[PBEsol] CsRbCdMg2O4 (No. 8): lowest ω_opt(Γ) (< 0 if imaginary) = 29.07 cm^-1, mean clamped-ion dielectric constant = 3.787, orientationally averaged refractive index in the long-wavelength limit = 1.946